Computed values

trigonal TiSi$_3$C$_4$ (P3m1, #156), substitutional phosphorus on the carbon site (P$_{C}$) (site 4 of 8), 3.12% P by GGA-PBEsol → computed widest DOS gap near the Fermi level E$_F$ 0.988 eV, computed ε(lowest unoccupied) − ε(highest occupied) 0.000 eV